First-principles data

r2SCAN gives interstitial B at the coincidence interface of Si-terminated NiSi2(111) with O-terminated α-quartz SiO2(0001) (most stable site, one solute atom per 0.88 nm², matched at 7:4 surface cells, rotated by 19.1°, SiO2 strained by 2.4% and 2.4%) (remark: an idealized interface, with no sites tried inside the SiO2; the partner has distorted) a closest B-O separation at the solute atom of 1.40 angstrom, a Bader charge of the B solute of 0.19 e, a local magnetic moment of the B solute from Hirshfeld analysis of 0.00 Bohr magnetons and a B solute Voronoi volume of 11.5 Å^3.